First-principles data

Ag2Ga2STe3 (space group C2) (at 1.5 GPa) was studied in SevenNet-l3i5 (machine-learned potential), where its average volume per atom equals 28 Å³/atom.
Within r²SCAN, monoclinic RbAgSeTe2 (space group C2/c) is found to have an average volume per atom of 33 Å³/atom.
orthorhombic PdPtIn2 (space group Immm) was studied in r²SCAN, where its average volume per atom equals 18 Å³/atom.
Within r²SCAN, rhombohedral Ba4N2HI (space group R-3m) (+0.75% uniaxial strain parallel to [0001]) is found to have an average volume per atom of 28 Å³/atom.
hexagonal Zr4N2AsSb (space group P-6m2) was studied in LAK, where its average volume per atom equals 17 Å³/atom.
Within GGA-PBEsol, orthorhombic Ge2C (space group Imm2) is found to have an average volume per atom of 15 Å³/atom.
Within HSEsol+SOC, Nb4GaSi (space group I422) is found to have an average volume per atom of 16 Å³/atom.
Within r2SCAN+rVV10, GeAs2Te4 (space group R-3m) (+1.2% biaxial strain in the (0001) plane) is found to have an average volume per atom of 28 Å³/atom.
Within r²SCAN, monoclinic Ag2Ga2GeO6 (space group C2/m) (pressurized to 9 GPa) is found to have an average volume per atom of 11 Å³/atom.
trigonal AlIn5P6 (space group P-31m) was studied in PET-OMat-S (machine-learned potential), where its average volume per atom equals 21 Å³/atom.
Within BEEF-vdW, orthorhombic Pt3Au6ZnHg2 (space group Cmm2) is found to have an average volume per atom of 18 Å³/atom.
trigonal Sn4S2Se5Te (space group P3m1) was studied in r2SCAN+rVV10, where its average volume per atom equals 26 Å³/atom.